Computed values

formula  symmetry  system  functional  net magnetization [μ_B/atom]
rhombohedral Gd2SeP  #166  +1% biaxial strain in the (0001) plane  GGA-PBEsol  0.00